Calculated properties

At the PBEsol + Boltzmann transport with a constant mean free path level, PdPb2 [I4/mcm, tetragonal] (after r2SCAN structural relaxation) (remark: not checked against measurements) shows an orbital magnetoresistance with the field perpendicular to the current (three-axis average, field × mean free path = 100 T nm) of 2.8 %, an orbital magnetoresistance with the field perpendicular to the current (three-axis average, field × mean free path = 1000 T nm) of 64 %, a three-axis-averaged longitudinal orbital magnetoresistance at Bλ = 100 T·nm of 1.8 % and a three-axis-averaged longitudinal orbital magnetoresistance at Bλ = 1000 T·nm of 27 %.

At the r2SCAN + spin-orbit coupling + Boltzmann transport with a constant mean free path level, Zr2Ir [I4/mcm, tetragonal] (after r2SCAN structural relaxation) (remark: not checked against measurements; the lattice has imaginary phonons at 295 K in one or more functionals) shows an orbital magnetoresistance with the field perpendicular to the current (three-axis average, field × mean free path = 100 T nm) of 1.7 %, an orbital magnetoresistance with the field perpendicular to the current (three-axis average, field × mean free path = 1000 T nm) of 46 %, a three-axis-averaged longitudinal orbital magnetoresistance at Bλ = 100 T·nm of 0.78 % and a three-axis-averaged longitudinal orbital magnetoresistance at Bλ = 1000 T·nm of 16 %.

According to r2SCAN + spin-orbit coupling + Boltzmann transport with a constant mean free path, LuAg4 [I4/m, tetragonal] (after r2SCAN structural relaxation) (remark: not checked against measurements) has an orbital magnetoresistance with the field perpendicular to the current (three-axis average, field × mean free path = 100 T nm) of 1.1 %, an orbital magnetoresistance with the field perpendicular to the current (three-axis average, field × mean free path = 1000 T nm) of 32 %, a three-axis-averaged longitudinal orbital magnetoresistance at Bλ = 100 T·nm of 0.70 % and a three-axis-averaged longitudinal orbital magnetoresistance at Bλ = 1000 T·nm of 19 %.

At the PBEsol + Boltzmann transport with a constant mean free path level, β′-CuZn (after r2SCAN structural relaxation) (remark: not checked against measurements) shows an orbital magnetoresistance with the field perpendicular to the current (three-axis average, field × mean free path = 100 T nm) of 0.74 %, an orbital magnetoresistance with the field perpendicular to the current (three-axis average, field × mean free path = 1000 T nm) of 14 %, a three-axis-averaged longitudinal orbital magnetoresistance at Bλ = 100 T·nm of 0.12 % and a three-axis-averaged longitudinal orbital magnetoresistance at Bλ = 1000 T·nm of 5.5 %.

At the PBEsol + Boltzmann transport with a constant mean free path level, YRu3B2 [P6/mmm] (r2SCAN structure) (remark: not checked against measurements) shows an orbital magnetoresistance with the field perpendicular to the current (three-axis average, field × mean free path = 100 T nm) of 1.9 %, an orbital magnetoresistance with the field perpendicular to the current (three-axis average, field × mean free path = 1000 T nm) of 39 %, a three-axis-averaged longitudinal orbital magnetoresistance at Bλ = 100 T·nm of 0.93 % and a three-axis-averaged longitudinal orbital magnetoresistance at Bλ = 1000 T·nm of 16 %.

At the r2SCAN + Boltzmann transport with a constant mean free path level, h-Al2Ti (crystal structure from r2SCAN, cell edges a, c, b in order of increasing length) (remark: not checked against measurements) shows an orbital magnetoresistance with the field perpendicular to the current (three-axis average, field × mean free path = 100 T nm) of 2.6 %, an orbital magnetoresistance with the field perpendicular to the current (three-axis average, field × mean free path = 1000 T nm) of 52 %, a three-axis-averaged longitudinal orbital magnetoresistance at Bλ = 100 T·nm of 1.1 % and a three-axis-averaged longitudinal orbital magnetoresistance at Bλ = 1000 T·nm of 17 %.

According to r2SCAN + Boltzmann transport with a constant mean free path, YMgAg [P-62m, hexagonal] (after r2SCAN structural relaxation) (remark: not checked against measurements) has an orbital magnetoresistance with the field perpendicular to the current (three-axis average, field × mean free path = 100 T nm) of 1.9 %, an orbital magnetoresistance with the field perpendicular to the current (three-axis average, field × mean free path = 1000 T nm) of 44 %, a three-axis-averaged longitudinal orbital magnetoresistance at Bλ = 100 T·nm of 1.1 % and a three-axis-averaged longitudinal orbital magnetoresistance at Bλ = 1000 T·nm of 19 %.

At the r2SCAN + Boltzmann transport with a constant mean free path level, La2Ni5B4 [C2/m, monoclinic] (relaxed using the r2SCAN functional, b the shortest axis and a the longest) (remark: not checked against measurements) shows an orbital magnetoresistance with the field perpendicular to the current (three-axis average, field × mean free path = 100 T nm) of 1.2 %, an orbital magnetoresistance with the field perpendicular to the current (three-axis average, field × mean free path = 1000 T nm) of 36 %, a three-axis-averaged longitudinal orbital magnetoresistance at Bλ = 100 T·nm of 0.56 % and a three-axis-averaged longitudinal orbital magnetoresistance at Bλ = 1000 T·nm of 19 %.

At the LAK + Boltzmann transport with a constant mean free path level, YRhIn [P-62m, hexagonal] (after r2SCAN structural relaxation) (remark: not checked against measurements) shows an orbital magnetoresistance with the field perpendicular to the current (three-axis average, field × mean free path = 100 T nm) of 3.3 %, an orbital magnetoresistance with the field perpendicular to the current (three-axis average, field × mean free path = 1000 T nm) of 55 %, a three-axis-averaged longitudinal orbital magnetoresistance at Bλ = 100 T·nm of 2.0 % and a three-axis-averaged longitudinal orbital magnetoresistance at Bλ = 1000 T·nm of 30 %.

According to r2SCAN + spin-orbit coupling + Boltzmann transport with a constant mean free path, Pt5Al3 [Pbam] (r2SCAN structure, axes c < a < b) (remark: not checked against measurements) has an orbital magnetoresistance with the field perpendicular to the current (three-axis average, field × mean free path = 100 T nm) of 1.7 %, an orbital magnetoresistance with the field perpendicular to the current (three-axis average, field × mean free path = 1000 T nm) of 44 %, a three-axis-averaged longitudinal orbital magnetoresistance at Bλ = 100 T·nm of 0.37 % and a three-axis-averaged longitudinal orbital magnetoresistance at Bλ = 1000 T·nm of 7.8 %.

According to LAK + Boltzmann transport with a constant mean free path, ScRh3C [Pm-3m, cubic] (after r2SCAN structural relaxation) (remark: not checked against measurements; its Fermi surface is small, so slight doping could change this greatly) has an orbital magnetoresistance with the field perpendicular to the current (three-axis average, field × mean free path = 100 T nm) of 2.3 %, an orbital magnetoresistance with the field perpendicular to the current (three-axis average, field × mean free path = 1000 T nm) of 110 %, a three-axis-averaged longitudinal orbital magnetoresistance at Bλ = 100 T·nm of 0.29 % and a three-axis-averaged longitudinal orbital magnetoresistance at Bλ = 1000 T·nm of 3.0 %.

At the PBEsol + Boltzmann transport with a constant mean free path level, LaNiIn [P-62m] (r2SCAN structure) (remark: not checked against measurements) shows an orbital magnetoresistance with the field perpendicular to the current (three-axis average, field × mean free path = 100 T nm) of 2.7 %, an orbital magnetoresistance with the field perpendicular to the current (three-axis average, field × mean free path = 1000 T nm) of 69 %, a three-axis-averaged longitudinal orbital magnetoresistance at Bλ = 100 T·nm of 1.4 % and a three-axis-averaged longitudinal orbital magnetoresistance at Bλ = 1000 T·nm of 26 %.

According to r2SCAN + spin-orbit coupling + Boltzmann transport with a constant mean free path, Y4C5 [Pbam] (r2SCAN structure, axes c < a < b) (remark: not checked against measurements) has an orbital magnetoresistance with the field perpendicular to the current (three-axis average, field × mean free path = 100 T nm) of 2.1 %, an orbital magnetoresistance with the field perpendicular to the current (three-axis average, field × mean free path = 1000 T nm) of 40 %, a three-axis-averaged longitudinal orbital magnetoresistance at Bλ = 100 T·nm of 0.55 % and a three-axis-averaged longitudinal orbital magnetoresistance at Bλ = 1000 T·nm of 11 %.

According to PBEsol + Boltzmann transport with a constant mean free path, palladium(II) selenide [P4_2/m, tetragonal] (after r2SCAN structural relaxation) (remark: not checked against measurements; its Fermi surface is small, so slight doping could change this greatly; it has a gap, or nearly one, in some functional, so may be no metal) has an orbital magnetoresistance with the field perpendicular to the current (three-axis average, field × mean free path = 100 T nm) of 1.6 %, an orbital magnetoresistance with the field perpendicular to the current (three-axis average, field × mean free path = 1000 T nm) of 110 %, a three-axis-averaged longitudinal orbital magnetoresistance at Bλ = 100 T·nm of 0.17 % and a three-axis-averaged longitudinal orbital magnetoresistance at Bλ = 1000 T·nm of 3.8 %.

According to LAK + Boltzmann transport with a constant mean free path, Nb5Si3B [P63/mcm] (r2SCAN structure) (remark: not checked against measurements) has an orbital magnetoresistance with the field perpendicular to the current (three-axis average, field × mean free path = 100 T nm) of 4.5 %, an orbital magnetoresistance with the field perpendicular to the current (three-axis average, field × mean free path = 1000 T nm) of 86 %, a three-axis-averaged longitudinal orbital magnetoresistance at Bλ = 100 T·nm of 2.4 % and a three-axis-averaged longitudinal orbital magnetoresistance at Bλ = 1000 T·nm of 30 %.

At the LAK + Boltzmann transport with a constant mean free path level, Lu5Ir2 [C2/c, monoclinic] (relaxed using the r2SCAN functional, b the shortest axis and a the longest) (remark: not checked against measurements) shows an orbital magnetoresistance with the field perpendicular to the current (three-axis average, field × mean free path = 100 T nm) of 3.5 %, an orbital magnetoresistance with the field perpendicular to the current (three-axis average, field × mean free path = 1000 T nm) of 73 %, a three-axis-averaged longitudinal orbital magnetoresistance at Bλ = 100 T·nm of 1.9 % and a three-axis-averaged longitudinal orbital magnetoresistance at Bλ = 1000 T·nm of 37 %.

According to r2SCAN + Boltzmann transport with a constant mean free path, CaAuIn2 [Cmcm, orthorhombic] (crystal structure from r2SCAN, cell edges a, c, b in order of increasing length) (remark: not checked against measurements) has an orbital magnetoresistance with the field perpendicular to the current (three-axis average, field × mean free path = 100 T nm) of 1.8 %, an orbital magnetoresistance with the field perpendicular to the current (three-axis average, field × mean free path = 1000 T nm) of 36 %, a three-axis-averaged longitudinal orbital magnetoresistance at Bλ = 100 T·nm of 0.69 % and a three-axis-averaged longitudinal orbital magnetoresistance at Bλ = 1000 T·nm of 14 %.

At the PBEsol + Boltzmann transport with a constant mean free path level, La2B3Cl [P-6m2, hexagonal] (after r2SCAN structural relaxation) (remark: not checked against measurements) shows an orbital magnetoresistance with the field perpendicular to the current (three-axis average, field × mean free path = 100 T nm) of 2.8 %, an orbital magnetoresistance with the field perpendicular to the current (three-axis average, field × mean free path = 1000 T nm) of 79 %, a three-axis-averaged longitudinal orbital magnetoresistance at Bλ = 100 T·nm of 1.3 % and a three-axis-averaged longitudinal orbital magnetoresistance at Bλ = 1000 T·nm of 26 %.

At the r2SCAN + spin-orbit coupling + Boltzmann transport with a constant mean free path level, Zr5Sb3Se [P6_3/mcm, hexagonal] (after r2SCAN structural relaxation) (remark: not checked against measurements) shows an orbital magnetoresistance with the field perpendicular to the current (three-axis average, field × mean free path = 100 T nm) of 4.8 %, an orbital magnetoresistance with the field perpendicular to the current (three-axis average, field × mean free path = 1000 T nm) of 95 %, a three-axis-averaged longitudinal orbital magnetoresistance at Bλ = 100 T·nm of 2.1 % and a three-axis-averaged longitudinal orbital magnetoresistance at Bλ = 1000 T·nm of 29 %.

At the r2SCAN + Boltzmann transport with a constant mean free path level, ZrNiSi [Pnma, orthorhombic] (r2SCAN-relaxed structure, b < a < c) (remark: not checked against measurements) shows an orbital magnetoresistance with the field perpendicular to the current (three-axis average, field × mean free path = 100 T nm) of 3.2 %, an orbital magnetoresistance with the field perpendicular to the current (three-axis average, field × mean free path = 1000 T nm) of 110 %, a three-axis-averaged longitudinal orbital magnetoresistance at Bλ = 100 T·nm of 1.0 % and a three-axis-averaged longitudinal orbital magnetoresistance at Bλ = 1000 T·nm of 13 %.

According to r2SCAN + spin-orbit coupling + Boltzmann transport with a constant mean free path, LaPdP [P6_3/mmc, hexagonal] (after r2SCAN structural relaxation) (remark: not checked against measurements) has an orbital magnetoresistance with the field perpendicular to the current (three-axis average, field × mean free path = 100 T nm) of 0.96 %, an orbital magnetoresistance with the field perpendicular to the current (three-axis average, field × mean free path = 1000 T nm) of 74 %, a three-axis-averaged longitudinal orbital magnetoresistance at Bλ = 100 T·nm of 0.027 % and a three-axis-averaged longitudinal orbital magnetoresistance at Bλ = 1000 T·nm of 0.88 %.

At the r2SCAN + spin-orbit coupling + Boltzmann transport with a constant mean free path level, orthorhombic YPdAl (r2SCAN-relaxed structure, b < a < c) (remark: not checked against measurements) shows an orbital magnetoresistance with the field perpendicular to the current (three-axis average, field × mean free path = 100 T nm) of 3.0 %, an orbital magnetoresistance with the field perpendicular to the current (three-axis average, field × mean free path = 1000 T nm) of 49 %, a three-axis-averaged longitudinal orbital magnetoresistance at Bλ = 100 T·nm of 0.68 % and a three-axis-averaged longitudinal orbital magnetoresistance at Bλ = 1000 T·nm of 10 %.

According to r2SCAN + Boltzmann transport with a constant mean free path, TaNi2TeSe [Pnma] (r2SCAN structure, axes b < a < c) (remark: not checked against measurements; without dispersion, so weakly bound layers or chains may lie too far apart) has an orbital magnetoresistance with the field perpendicular to the current (three-axis average, field × mean free path = 100 T nm) of 1.9 %, an orbital magnetoresistance with the field perpendicular to the current (three-axis average, field × mean free path = 1000 T nm) of 46 %, a three-axis-averaged longitudinal orbital magnetoresistance at Bλ = 100 T·nm of 1.4 % and a three-axis-averaged longitudinal orbital magnetoresistance at Bλ = 1000 T·nm of 17 %.

According to r2SCAN + Boltzmann transport with a constant mean free path, diniobium carbide [Pnma, orthorhombic] (relaxed using the r2SCAN functional, b the shortest axis and a the longest) (remark: not checked against measurements) has an orbital magnetoresistance with the field perpendicular to the current (three-axis average, field × mean free path = 100 T nm) of 3.3 %, an orbital magnetoresistance with the field perpendicular to the current (three-axis average, field × mean free path = 1000 T nm) of 86 %, a three-axis-averaged longitudinal orbital magnetoresistance at Bλ = 100 T·nm of 1.9 % and a three-axis-averaged longitudinal orbital magnetoresistance at Bλ = 1000 T·nm of 30 %.

At the LAK + Boltzmann transport with a constant mean free path level, BaAl2Ge2 [I4/mmm, tetragonal] (after r2SCAN structural relaxation) (remark: not checked against measurements) shows an orbital magnetoresistance with the field perpendicular to the current (three-axis average, field × mean free path = 100 T nm) of 3.6 %, an orbital magnetoresistance with the field perpendicular to the current (three-axis average, field × mean free path = 1000 T nm) of 92 %, a three-axis-averaged longitudinal orbital magnetoresistance at Bλ = 100 T·nm of 0.74 % and a three-axis-averaged longitudinal orbital magnetoresistance at Bλ = 1000 T·nm of 11 %.

At the PBEsol + Boltzmann transport with a constant mean free path level, LaRuSi2 [P2_1/m, monoclinic] (r2SCAN-relaxed structure, b < a < c) (remark: not checked against measurements) shows an orbital magnetoresistance with the field perpendicular to the current (three-axis average, field × mean free path = 100 T nm) of 1.1 %, an orbital magnetoresistance with the field perpendicular to the current (three-axis average, field × mean free path = 1000 T nm) of 32 %, a three-axis-averaged longitudinal orbital magnetoresistance at Bλ = 100 T·nm of 0.58 % and a three-axis-averaged longitudinal orbital magnetoresistance at Bλ = 1000 T·nm of 15 %.

At the r2SCAN + Boltzmann transport with a constant mean free path level, tantalum tetratelluride [P4/mcc, tetragonal] (after r2SCAN structural relaxation) (remark: not checked against measurements; without dispersion, so weakly bound layers or chains may lie too far apart) shows an orbital magnetoresistance with the field perpendicular to the current (three-axis average, field × mean free path = 100 T nm) of 1.4 %, an orbital magnetoresistance with the field perpendicular to the current (three-axis average, field × mean free path = 1000 T nm) of 36 %, a three-axis-averaged longitudinal orbital magnetoresistance at Bλ = 100 T·nm of 0.76 % and a three-axis-averaged longitudinal orbital magnetoresistance at Bλ = 1000 T·nm of 19 %.

According to LAK + Boltzmann transport with a constant mean free path, CsCl-type MgPd [Pm-3m, cubic] (after r2SCAN structural relaxation) (remark: not checked against measurements; the lattice has imaginary phonons at 295 K in one or more functionals) has an orbital magnetoresistance with the field perpendicular to the current (three-axis average, field × mean free path = 100 T nm) of 1.5 %, an orbital magnetoresistance with the field perpendicular to the current (three-axis average, field × mean free path = 1000 T nm) of 29 %, a three-axis-averaged longitudinal orbital magnetoresistance at Bλ = 100 T·nm of 0.16 % and a three-axis-averaged longitudinal orbital magnetoresistance at Bλ = 1000 T·nm of 1.9 %.

At the PBEsol + Boltzmann transport with a constant mean free path level, Ni2ZrAl [Fm-3m] (r2SCAN structure) (remark: not checked against measurements; the lattice has imaginary phonons at 295 K in one or more functionals) shows an orbital magnetoresistance with the field perpendicular to the current (three-axis average, field × mean free path = 100 T nm) of 1.4 %, an orbital magnetoresistance with the field perpendicular to the current (three-axis average, field × mean free path = 1000 T nm) of 41 %, a three-axis-averaged longitudinal orbital magnetoresistance at Bλ = 100 T·nm of 0.91 % and a three-axis-averaged longitudinal orbital magnetoresistance at Bλ = 1000 T·nm of 14 %.

According to PBEsol + Boltzmann transport with a constant mean free path, CaNiIn4 [Cmcm] (r2SCAN structure, axes a < c < b) (remark: not checked against measurements) has an orbital magnetoresistance with the field perpendicular to the current (three-axis average, field × mean free path = 100 T nm) of 3.4 %, an orbital magnetoresistance with the field perpendicular to the current (three-axis average, field × mean free path = 1000 T nm) of 66 %, a three-axis-averaged longitudinal orbital magnetoresistance at Bλ = 100 T·nm of 1.3 % and a three-axis-averaged longitudinal orbital magnetoresistance at Bλ = 1000 T·nm of 19 %.

At the LAK + Boltzmann transport with a constant mean free path level, YNiSi [Pnma, orthorhombic] (r2SCAN-relaxed structure, b < a < c) (remark: not checked against measurements) shows an orbital magnetoresistance with the field perpendicular to the current (three-axis average, field × mean free path = 100 T nm) of 2.2 %, an orbital magnetoresistance with the field perpendicular to the current (three-axis average, field × mean free path = 1000 T nm) of 48 %, a three-axis-averaged longitudinal orbital magnetoresistance at Bλ = 100 T·nm of 1.3 % and a three-axis-averaged longitudinal orbital magnetoresistance at Bλ = 1000 T·nm of 23 %.

According to HSE06 + Boltzmann transport with a constant mean free path, Cu3Au-type HfRh3 (after r2SCAN structural relaxation) (remark: not checked against measurements) has an orbital magnetoresistance with the field perpendicular to the current (three-axis average, field × mean free path = 100 T nm) of 0.31 %, an orbital magnetoresistance with the field perpendicular to the current (three-axis average, field × mean free path = 1000 T nm) of 17 %, a three-axis-averaged longitudinal orbital magnetoresistance at Bλ = 100 T·nm of 0.14 % and a three-axis-averaged longitudinal orbital magnetoresistance at Bλ = 1000 T·nm of 3.6 %.